First-principles data

Compound & Space group & Case & Functional & Remark & Result & lab value \\
\hline
orthorhombic BeGePAs & I212121, no. 24 & neutral V_P center, 64-atom simulation cell & r²SCAN & - & total magnetic moment per cell 1 μB; largest atomic spin magnetic moment 0.131 μB & - \\
orthorhombic In4NiSr(1 1 0) surface & Cmcm, no. 63 & film 12.9 angstroms in thickness & r²SCAN & - & average nearest-neighbor distance 2.796 Å; vertical distance between the film's topmost and bottommost nuclei 11.90 Å; shortest interatomic distance 2.530 Å & - \\
triclinic CoNa4O4 & P-1, no. 2 & Cl_O center (site 4 of 4), 1 out of 16 & HSE & not the ground state & cell length a 5.820 Å; b-axis lattice constant 5.697 Å; unit cell dimension c 8.899 Å; mean dopant–nearest-neighbour distance 2.535 Å; relative variation of the volume per atom 5.705 % & - \\
spinel TiS2 & - & Ta_Ti center, 1 out of 16 & r2SCAN+D3(BJ)-ATM+SOC & - & theoretical energy gap between occupied and unoccupied states 0.000 eV & - \\
Cu3InSe4 & I-42m & (100) surface, 11.2 Å film & HSE & doubtful: it includes the strain energy of another functional's geometry & surface energy γ 0.61 J/m² & - \\
NaLi5O6 & R32 & - & GGA-PBEsol & - & E_form -1.32 eV per atom & - \\
orthorhombic HfSrO3 & Pnma, no. 62 & K_Sr center, 1 out of 8 & r2SCAN+rVV10 & - & total magnetic moment per cell 1 μB; largest atomic spin magnetic moment 0.077 μB & - \\
tetragonal CdCs2GeTe4(1 0 0) surface & I-42m, no. 121 & film 9.0 angstroms in thickness & HSE & - & ionization energy 5.67 eV & - \\
NiPt3 & - & (100) surface slab, approximately 8 Å thick, with Co on the outermost Ni sites & HISS & doubtful: the cells may be in different spin or electronic states, so their differences needn't come from the stated change & magnetic moment 0.65 Bohr magnetons per atom & - \\
hexagonal HfN & P63/mmc, no. 194 & - & HISS & - & N(E) within ~0.2 eV of EF 0.213 states/eV per atom & - \\
orthorhombic Ga3PtSc2YGe2 & Amm2, no. 38 & - & GGA-PBEsol & - & N(E) within ~0.4 eV of EF 0.446 states/eV per atom & - \\
tetragonal Cu2BaP2(1 0 0) surface & I4/mmm, no. 139 & film 7.9 angstroms in thickness & vdW-DF2 & doubtful: it includes the strain energy of another functional's geometry & surface energy γ 0.60 J/m² & - \\
orthorhombic Sn3In3Ni5Rh & Pmm2, no. 25 & Sb_Sn center (next to 3 In, 4 Ni and 2 Rh), 1 out of 6 & vdW-DF3-opt2 & doubtful: it includes the strain energy of another functional's geometry & substitution energy 0.28 eV & - \\
tetragonal Ir4RuW5(1 0 1) surface & P4/mmm, no. 123 & film 10.9 angstroms in thickness & optB88-vdW & doubtful: it includes the strain energy of another functional's geometry & surface energy γ 3.48 J/m² & - \\
PdPt3Te3Se5 & R3 & - & SCAN & doubtful: it includes the strain energy of another functional's geometry & energy of mixing ΔE_mix (reference states: PdPt3Se8 and PdPt3Te8, both in space group R-3) -7.655 meV per atom & - \\
Ca2CuAgCoO2S2 & I-4m2 & - & BEEF-vdW & - & N(E) within ~0.4 eV of EF 0.397 states/eV per atom; spin polarisation near the Fermi level -77.05 % & - \\
MnCa2I6 & - & Br_I center in a sheet, 1 out of 24 & r2SCAN+rVV10 & - & total magnetic moment per cell 20 μB; largest atomic spin magnetic moment 4.665 μB & - \\
y-Y2Si2O7 & - & La_Y center, 1 out of 8 & PET-OMat-S (machine-learned potential) & - & substitution energy 0.24 eV & - \\
rock-salt MnN & Fm-3m, no. 225 & Bi_Mn center, 1 out of 16 & HSE & not the ground state; doubtful & total magnetic moment per cell 60 μB & - \\
trigonal Cu2CaS2(11-20) surface & P-3m1, no. 164 & film 11.5 angstroms in thickness & r2SCAN+D4 & - & theoretical bandgap 1.59 eV & - \\
Mg8O2AsS5 & P1 & close pair & PET-OMat-S (machine-learned potential) & - & defect pairing energy (negative when pairing is favourable) -1.170 eV & - \\
hexagonal Pd6LaSi4 & P-6m2, no. 187 & Ga_Si center (9-fold site), 1 out of 12 & r²SCAN & - & substitution energy -0.10 eV & - \\
orthorhombic VRb2Cl3F(1 0 0) surface & Immm, no. 71 & film 4.2 angstroms in thickness & HSE & not the ground state & electron affinity χ 1.25 eV & - \\
PuGa6 & P4/nbm & - & HSE & not the ground state & N(E) within ~0.4 eV of EF 0.201 states/eV per atom; spin polarisation near the Fermi level 13.05 %; largest atomic spin magnetic moment 4.853 μB & - \\
orthorhombic Cu2SrO3 & Cmmm, no. 65 & Hf_Cu center, 1 out of 12 & r²SCAN & - & cell length a 3.988 Å; b-axis lattice constant 11.49 Å; unit cell dimension c 3.521 Å; average of the 4 shortest interatomic distances from the doping site 2.022 Å; relative variation of the volume per atom 1.493 % & - \\
monoclinic Zn4Au3Mg(0 1 0) surface & C2/m, no. 12 & film 5.5 angstroms in thickness & r²SCAN & - & N(E) within ~0.2 eV of EF 0.349 states/eV per atom & - \\
orthorhombic Ca2CdAsBi(1 0 0) surface & Cmc21, no. 36 & film 8.9 angstroms in thickness & MACE-MPA-0 (machine-learned potential) & - & surface energy γ 0.65 J/m² & - \\
tetragonal BiBaLi & P4/nmm, no. 129 & - & LDA & doubtful: it includes the strain energy of another functional's geometry & E_form -0.91 eV per atom & - \\
HfO2 & Pmn21 & (100) surface, 5.1 Å film & GGA-PBEsol & - & theoretical lowest direct bandgap 2.723 eV & bulk HfO2 (phase not stated): smallest direct gap = 5.9 eV \\
orthorhombic GaZnBa & Pnma, no. 62 & - & HSE & - & N(E) within ~0.4 eV of EF 0.592 states/eV per atom & - \\
monoclinic Sc6Sb2As3Te & C2/m, no. 12 & - & TM & - & N(E) within ~0.4 eV of EF 0.290 states/eV per atom & - \\
trigonal In2Ag3AuNi6 & P3m1, no. 156 & neutral V_Ni center (next to 2 Ag, 1 Au, 3 In and 4 Ni), 36-atom simulation cell & HSE & - & N(E) within ~0.4 eV of EF 0.477 states/eV per atom & - \\